Simulation summary

## CdIn2GeP4 (I-42m), (211) surface
r2SCAN+rVV10 results
surface formation energy: 0.92 J/m2

## Ba2GaTaO6 (P-3m1), (10-11) surface
r²SCAN results
remark: may be polar
surface formation energy: 1.29 J/m2

## CuO3Ta(110) surface (Pnma)
r²SCAN results
surface formation energy: 0.85 J/m2

## HfPZr2(310) surface (P4_2/n)
r²SCAN results
surface formation energy: 1.96 J/m2

## Ce3Y5O13 (R-3), (0001) surface
r²SCAN results
surface formation energy: 0.92 J/m2

## SrZnO2 (Pnma), (011) surface
r2SCAN+rVV10 results
surface formation energy: 1.40 J/m2

## InO6Sc3(111) surface (Ia-3)
r²SCAN results
surface formation energy: 1.09 J/m2

## Fe2ScSi4Tb(100) surface (P2_1/m), another cut, no spin
r²SCAN results
surface formation energy: 1.53 J/m2

## NbNi6Al (P63/mmc), (20-21) surface, no spin
r²SCAN results
surface formation energy: 2.63 J/m2

## GeSi (P-3m1), (10-12) surface
r²SCAN results
surface formation energy: 1.30 J/m2

## B23C18N23 (Cm), (110) surface
r²SCAN results
surface formation energy: 0.69 J/m2

## CsSc2Si2Te2(10-10) surface (P-3m1)
r²SCAN results
surface formation energy: 0.33 J/m2

## Sc3Zr2Ni5Sn5 (Imm2), (071) surface, no spin
r²SCAN results
surface formation energy: 1.63 J/m2

## MoSeTe(0001) surface (R3m)
r2SCAN+rVV10 results
surface formation energy: 0.21 J/m2

## InPt3Sn5(021) surface (C2/m)
r²SCAN results
surface formation energy: 0.71 J/m2

## IrNi3S8(0001) surface (P-3m1), no spin
r²SCAN results
surface formation energy: 0.09 J/m2

## BeS2Zn(210) surface (Pna2_1)
r²SCAN results
surface formation energy: 0.55 J/m2

## BNi4Sr(11-22) surface (P6/mmm), no spin
r²SCAN results
surface formation energy: 1.53 J/m2

## orthorhombic lanthanum cuprate(001) surface
r2SCAN+U+rVV10 results
surface formation energy: 1.22 J/m2

## Nb3Co2NiSi3 (Pnma), (110) surface
r²SCAN results
surface formation energy: 2.80 J/m2

## Sc2WAl3 (P4/mmm), (001) surface
r²SCAN results
surface formation energy: 1.53 J/m2

## AsGaGe4Ta3(201) surface (C2)
r²SCAN results
surface formation energy: 1.28 J/m2

## Sb7Te(0001) surface (R3m)
r2SCAN+rVV10 results
surface formation energy: 0.29 J/m2

## Ni7Si(110) surface (Fm-3m)
r²SCAN results
surface formation energy: 2.44 J/m2

## AlGa2N3(100) surface (Imm2)
r²SCAN results
surface formation energy: 2.20 J/m2

## Mo2N7V4(0001) surface (P6_3mc)
r²SCAN results
surface formation energy: 1.86 J/m2

## BiNa2NbO6(0001) surface (R3)
r²SCAN results
surface formation energy: 0.41 J/m2

## famatinite Cu3S4Sb(001) surface
r2SCAN+rVV10 results
surface formation energy: 0.60 J/m2

## KNbO6Te(210) surface (P4_1)
r²SCAN results
remark: perhaps lowered by a distortion
surface formation energy: 0.98 J/m2

## In4Mo5Nb7O24(001) surface (Cm)
r²SCAN results
surface formation energy: 0.12 J/m2

## CaYNiGa3 (Pmmn), (001) surface, no spin
r²SCAN results
surface formation energy: 0.51 J/m2

## aluminium oxyfluoride(101) surface (Pnma)
r²SCAN results
surface formation energy: 1.06 J/m2